Experiment gives unstrained Mo2GaC (MAX phase, P63/mmc) a band gap of 0 eV (a metal, no gap). According to rSCAN, Mo$_2$GaC MAX phase (space group P6$_3$/mmc) (-2.4% axial strain in the [0001] direction) has a calculated VBM–CBM gap of 0.00 eV.
At the PBEsol+SOC level, Pt$_{10}$FeNi (space group P2/m) (remark: not the ground state) shows a magnetic moment of 0.36 Bohr magnetons per atom.
According to GW (G0W0@r2SCAN), In2GaP2As (space group Cm) has a calculated VBM–CBM gap of 1.24 eV.
At the rev-vdW-DF2 level, H$_6$SeSBr$_2$ (space group R3m) ((0001) biaxial strain, ε = +1%) shows a calculated VBM–CBM gap of 4.12 eV.
Experiment gives Sn2Cu5S7 (C2) an optical gap of 1.45 eV (film, 298 K, slight Cu2-xS impurity, Tauc plot). According to v2-sregTM, Sn$_2$Cu$_5$S$_7$ (space group C2) ((100) biaxial strain, ε = +2.4%) has a calculated VBM–CBM gap of 0.00 eV.
According to r2SCAN, ZrV2N (space group Cmmm) has a DOS within ~0.2 eV of E$_F$ of 0.972 states/eV per atom and a Fermi velocity averaged over the Fermi surface of 2.104 10⁵ m/s.
At the HISS level, LaIr$_2$Zn$_2$ (space group I4/mmm) ([100], [001] shear strain component = +1.8%) shows a calculated VBM–CBM gap of 0.00 eV.
At the HSE06 level, BaHSeI (space group P6$_3$mc) shows a calculated VBM–CBM gap of 4.39 eV.
According to PBEsol, Al$_7$P$_2$AsSb$_4$ (space group R3m) (remark: doubtful: the gap is so narrow that the bands may be inverted) has an average electron effective mass of 0.13 m_e.
According to r2SCAN, CdAg3 (space group Pm-3m) has an atomic volume of 18.0 Å^3/atom.
At the PET-OMat-S (machine-learned potential) level, RuMo$_5$Cu$_2$ (space group P$\bar{6}$m2) (remark: without LO-TO splitting) shows an ω$_{max}$(Γ) of 246 cm⁻¹.
At the SevenNet-0 (machine-learned potential) level, PdAuSn6 (space group R-3) shows a lowest optical-branch frequency at the BZ center (negative for an imaginary mode) of 31.65 cm⁻¹.
At the DD-r2SCANH level, Cd$_3$S$_2$Se (space group P6$_3$mc) shows a calculated minimum direct band gap of 2.018 eV.
According to PET-OMAD-S (machine-learned potential), ZnInAlTe$_4$ (space group I$\bar{4}$) has a second-order elastic constant C$_{44}$ of 25.51 GPa, a polycrystalline Poisson's ratio ν (Hill average) of 0.249, a longitudinal wave speed c$_L$ in a polycrystal of 3.117 km/s, an aggregate shear-wave velocity V$_S$ of 1.803 km/s and a Debye temperature from elastic constants of 188.7 K.
At the PET-OMat-S (machine-learned potential) level, Eu$_2$BiSb$_2$ (space group Immm) (remark: without LO-TO splitting) shows an ω$_{max}$(Γ) of 133 cm⁻¹.
According to PBEsol, BaZn$_2$Si$_2$O$_7$ (space group Cmcm) has a photon energy at which the absorption coefficient reaches 10 μm⁻¹ of 5.137 eV, a reflectance R at λ = 589 nm of 8.347 %, a RI at 589 nm of 1.813, an optical constant k at λ = 589 nm of 0.000, a RI at 193 nm of 2.081 and an optical constant k at λ = 193 nm of 0.333.
At the BKS (force field) level, alpha-cristobalite silicon(IV) oxide shows a ΔE relative to P1 of -163.6 meV/atom.
According to PET-OMAD-S+D3(BJ) (machine-learned potential), RbKHfCl$_6$ (space group I$\bar{4}$) (remark: without LO-TO splitting) has an ω$_{max}$(Γ) of 338 cm⁻¹.
At the SevenNet-l3i5 (machine-learned potential) level, Ti$_6$IrCu (space group Pm$\bar{3}$) shows a longitudinal wave speed c$_L$ in a polycrystal of 5.140 km/s, an aggregate shear-wave velocity V$_S$ of 2.377 km/s and a Debye temperature from elastic constants of 318.9 K.
According to LDA, Pd$_3$FePt$_4$ (space group P4/mmm) has an atomic volume of 14.1 Å^3/atom.
At the HSE06+D3(BJ) level, C$_4$H$_3$BrN$_2$ (space group P2$_1$/c) (under 3 GPa) shows a calculated VBM–CBM gap of 4.29 eV.
At the mTASK level, LaPtSbO$_6$ (space group P312) (-2.4% biaxial strain in (10$\bar{1}$0), no Poisson relaxation) shows a calculated minimum direct band gap of 3.558 eV.
At the PET-OMat-S (machine-learned potential) level, Ca$_2$CN$_2$H$_2$ (space group P$\bar{3}$m1) shows a B$_0$ of 58 GPa.
According to r2SCAN-L, Ti$_3$NbRu$_2$ (space group P4/mmm) has a DOS within ~0.2 eV of E$_F$ of 0.683 states/eV per atom.
According to PBEsol, RuCoO3 (space group R-3) has an E$_f$ of -1.00 eV atom⁻¹.
According to rev-vdW-DF2, HfTiVS$_6$ (space group P312) has a DOS within ~0.2 eV of E$_F$ of 0.508 states/eV per atom, a DOS spin polarization near E$_F$ of 83.78 % and a highest spin magnetic moment among all atomic sites of 0.938 Bohr magnetons.
According to MACE-MPA-0 (machine-learned potential), WTeO$_6$ (space group P3) has a B$_0$ of 75 GPa.
According to r2SCAN, Ru$_6$CoNi (space group Pm$\bar{3}$) has a DOS within ~0.2 eV of E$_F$ of 1.238 states/eV per atom, a DOS spin polarization near E$_F$ of 5.32 % and a highest spin magnetic moment among all atomic sites of 1.771 Bohr magnetons.
At the PET-OMat-S (machine-learned potential) level, PdCo6 (space group C2/m) shows a B$_0$ of 180 GPa.
At the r2SCAN level, KIrTe$_2$ (space group R$\bar{3}$m) shows an atomic volume of 28.2 Å^3/atom.
According to PBEsol+U, PtSeO$_4$ (space group Cmcm) (remark: doubtful: the gap is so narrow that the bands may be crossed or inverted) has a calculated minimum direct band gap of 0.134 eV.
According to PBEsol, Cs5AuO2Se (space group P4/mmm) (on the lattice of Cs5AuO2Te) has a photon energy at which the absorption coefficient reaches 10 μm⁻¹ of 2.518 eV, a reflectance R at λ = 589 nm of 15.62 %, a RI at 589 nm of 2.306, an optical constant k at λ = 589 nm of 0.051, a RI at 193 nm of 1.529 and an optical constant k at λ = 193 nm of 0.907.